Task: estimate the DFT-r2SCAN result for an YSc4N5(1 0 0) slab (C2/m) (9.3 Å thin film).
Answer: E_vac − E_CBM 2.97 eV

Q: What does DFT-r2SCAN give for a CaMgF4(0 1 0) slab (C2/c) (10.8 Å thin film)?
A: The E_vac − E_CBM is 2.05 eV.

Q: What does DFT-HSE06 give for a Na4SnSe4(0 0 1) slab (P-421c) (10.9 Å thin film)?
A: The E_vac − E_CBM is 3.67 eV.

Q: What does DFT-HSE06 give for a trirutile ZnTa2O6(0 0 1) slab (4.6 Å thin film)?
A: The E_vac − E_CBM is 6.71 eV.

Q: What does HSEsol give for a SrAuBi(1 1 0) slab (F-43m) (12.5 Å thin film) (remark: doubtful: this k-mesh is coarse for a metal)?
A: The E_vac − E_CBM is 3.40 eV.

Task: estimate the DFT-HSE06 result for a Sc2Te3(0 1 0) slab (Immm) (17.3 Å thin film).
Answer: E_vac − E_CBM 4.28 eV

Task: estimate the r2SCAN+rVV10+SOC result for a 2D sheet of Ga6Te3SeS2 (Cm) (2 monolayers) (remark: doubtful).
Answer: E_vac − E_CBM 3.53 eV

Q: What does DFT-PBEsol give for a 2D sheet of PdTeO3 (P21/m) (2 monolayers)?
A: The E_vac − E_CBM is 3.59 eV.

Task: estimate the r2SCAN+rVV10 result for a 2D sheet of BeTlSbCl6 (P3) (1L) (remark: doubtful).
Answer: E_vac − E_CBM 1.70 eV

Task: estimate the DFT-r2SCAN result for a RbK4CuSb2(11-20) slab (R-3m) (11.8 Å thin film).
Answer: E_vac − E_CBM 1.94 eV

Q: What does MGGAC give for the (010) surface of Ga2AlAsSe3 (Cm) (9.7 Å film) (remark: doubtful: the cell's symmetry or starting geometry may have kept it from a lower structure)?
A: The E_vac − E_CBM is 4.08 eV.

Q: What does DFT-HSE06 give for the (001) surface of K2NiF4-type Ca2SiO4 (I4/mmm) (11.6 Å film)?
A: The E_vac − E_CBM is 0.70 eV.

Q: What does DFT-HSE06 give for a 2D sheet of ReOF2?
A: The E_vac − E_CBM is 7.33 eV.

Task: estimate the DFT-PBEsol result for V substituting for Ti in a sheet of TiS2I2 (1 in 8).
Answer: E_vac − E_CBM 4.99 eV

Task: estimate the DFT-PBEsol result for a neutral P-on-As antisite in a sheet of AsP5 (30-atom cell) (remark: doubtful).
Answer: E_vac − E_CBM 4.24 eV

Q: What does DFT-r2SCAN give for a Ba2Ti3Se8(1 1 0) slab (C2/m) (19.8 Å thin film)?
A: The E_vac − E_CBM is 3.76 eV.

Q: What does DFT-PBEsol give for the (11-20) surface of Zn5Se3Te2 (R3m) (4.1 Å film)?
A: The E_vac − E_CBM is 3.19 eV.

Q: What does HSE06+D3 give for a 2D sheet of Zr3S5Te (P31m) (3 monolayers)?
A: The E_vac − E_CBM is 5.00 eV.

Task: estimate the r2SCAN+D3(BJ)-ATM result for the (010) surface of Cs2SrZn2S4 (C2/m) (6.1 Å film).
Answer: E_vac − E_CBM 2.24 eV

Q: What does HLE16 give for a Ga2AlAs3(0 1 0) slab (Cc) (10.4 Å thin film)?
A: The E_vac − E_CBM is 4.73 eV.

Task: estimate the SCAN+rVV10 result for a PdSnS(0 0 1) slab (P213) (9.2 Å thin film).
Answer: E_vac − E_CBM 4.75 eV

Task: estimate the DFT-r2SCAN result for a Ga3Al2NP4(0 1 0) slab (Cm) (5.6 Å thin film).
Answer: E_vac − E_CBM 4.72 eV

Q: What does DFT (LDA) give for a neutral vacancy on the tin sublattice (next to 5 S and 1 Se) in a sheet of Sn2PtS5Se (supercell size: 27 atoms)?
A: The E_vac − E_CBM is 5.74 eV.

Q: What does HLE17 give for a HfS2(0 0 1) slab (Fd-3m) (12.8 Å thin film)?
A: The E_vac − E_CBM is 6.22 eV.